Calculated properties

[LAK on r2SCAN geometries] P63mc GaN containing 1.2×10²¹ cm⁻³ of Mn_Ga substitutional defects (2.78% of Ga sites), neutral dopants in a periodic supercell, lattice constants fixed at the undoped r2SCAN values, 3m site symmetry, without SOC (remark: not checked against measurements): Mn share of the CB edge = 0.5 %, minority-minus-majority spin splitting of the conduction band minimum (CBM) = 0.020 eV